With GGA-PBEsol, we obtain for InAlB2Sb4 [I-42m] a G_H of 35.35 GPa, a modulus of elasticity (Hill average) of 90.17 GPa, an elastic constant C11 of 95.92 GPa, an elastic constant C12 of 50.61 GPa, an elastic constant C13 of 47.68 GPa and an elastic constant C33 of 120.2 GPa.

With HSE12, we obtain for Lu2C2N4O [C2/c] (-0.5% biaxial strain in the (001) plane) a calculated energy band gap of 5.33 eV.

Calculations on GdTiO3 [P63/mmc] with mTASK (remark: doubtful) yield a near-Fermi-level density of states (DOS, window half-width ≈ 0.2 eV) of 0.483 states/eV per atom, a spin polarisation near the Fermi level of -100 % and a maximum local spin moment of 6.749 μB.

Calculations on Hf3ScSb2 [P-4m2] with PET-OMat-S (machine-learned potential) yield a lowest optical phonon frequency at Γ (imaginary shown as negative) of 49.53 cm-1.

Calculations on Hf2CoAl3 [Cmmm] with SOGGA11 yield an average volume per atom of 17.2 Å³ per atom.

Calculations on KInS2 [Pna21] with revPBE0 yield a calculated energy band gap of 3.92 eV.

With SevenNet-l3i5 (machine-learned potential), we obtain for Zr3CrAl3Si2 [P-62m] a lowest optical phonon frequency at Γ (imaginary shown as negative) of 124.0 cm-1.

Calculations on InBi2 [P6/mmm] with PBEsol+SOC yield an average volume per atom of 30.5 Å³ per atom.

With r2SCAN+rVV10, we obtain for CS2 [P-3m1] a calculated energy band gap of 0.00 eV.

With SCAN+rVV10, we obtain for Al5N2PAs2 [R3m] (R3m order with 10% unlike pairs) (remark: doubtful: it includes the strain energy of another functional's geometry) a ΔE_f of -0.65 eV atom⁻¹.

With GGA-PBEsol, we obtain for Ga2Al4N3As3 [P3m1] an incompressibility of 98 GPa.

When NbIr3 (L12, Pm-3m) is measured, the density is 18.8 g/cm³. Calculations on NbIr3 [P63/mmc] with r²SCAN yield a lattice parameter along the a axis of 5.544 Å, a lattice constant c of 4.455 Å, a ρ_calc of 18.75 g/cm3 and an average nearest-neighbor distance of 2.735 Å.